r2SCAN+rVV10 predicts that RuMo₂Se₄ (space group No. 2) has a mass density of 6.81 g cm⁻³, a ΔE vs. competing phases of -14 meV/atom and an E_coh of 4.87 eV per atom.

DFT (HSE06) predicts that pyrophanite (MnTiO₃) (space group No. 148) (start: HSE06) has a bandgap of the HSE06 calculation used as input to G0W0 of 3.58 eV.

r2SCANh gives LaY₁₇Bi₆O₃₆ (space group No. 1) a net magnetization of 0.00 μ_B/atom.

r2SCAN meta-GGA gives the (102) face of ZnBeSe₂ (space group No. 122) an ionization potential (IP) of 6.12 eV.

r2SCAN+rVV10 gives wurtzite-stannite Ag₂ZnGeS₄ a theoretical smallest direct gap of 1.20 eV. Measurements on Ag2ZnGeS4 (tetragonal, I-42m) find a band gap of 2.5 eV.

r2SCAN+rVV10 gives the (310) face of Pb₅Bi₃ (space group No. 140) a γ_surf of 0.44 J/m².

r2SCAN meta-GGA gives Ni₂Pt₃ (space group No. 139) a modulus of rigidity (G) of 99 GPa and a Young modulus of 262 GPa.

r2SCAN+rVV10 gives CaCdSb₂ (space group No. 62) a volume per atom of 27.3 Å3/atom.

an optimally tuned hybrid with spin-orbit coupling gives SbAsS₃ (space group No. 62) a theoretical band gap of 1.89 eV. Measurements on SbAsS3 (amorphous) find an optical gap of 1.87 eV (film, 298 K, indirect allowed Tauc fit, after 532 nm laser illumination, optical transmission).

r2SCAN+rVV10, against HSE06's band edges predicts that a N interstitial defect (Nᵢ) in Ba₂Cu₂S₃ (space group No. 12) has a donor CTL below the CB minimum of 1.21 eV, an energy of the defect's acceptor level (E_VBM = 0) of 0.43 eV and a deepest defect level measured from the nearest band edge of 0.56 eV.

r2SCAN meta-GGA gives MnPdO₄ (space group No. 14) a mass density of 6.36 g cm⁻³, a ΔE vs. competing phases of 22 meV/atom and an E_coh of 4.32 eV per atom.

r2SCAN meta-GGA predicts that the (10-11) face of Y₂Mn₅Co₁₂ (space group No. 166) has a γ_surf of 1.80 J/m².

HSE06 hybrid DFT predicts that BaV₃O₆ (space group No. 71) has a theoretical smallest direct gap of 0.45 eV.

r2SCAN meta-GGA predicts that Hf3Si2 (space group P4/mbm) has a bulk modulus B of 150 GPa.

r2SCAN meta-GGA gives the (11-1) face of Cu₂In₂Se₃S (space group No. 5) a γ_surf of 0.43 J/m².

r2SCAN meta-GGA predicts that GdNiC2 (space group Amm2) has a maximum on-site magnetic moment of 6.99 μB, a magnetisation μ0M of 0.00 T, a magnitude of the spin polarization at the Fermi level of 0.00 % and an energy gain of the FM state over the most stable alternative spin configuration of -7 meV per magnetic atom.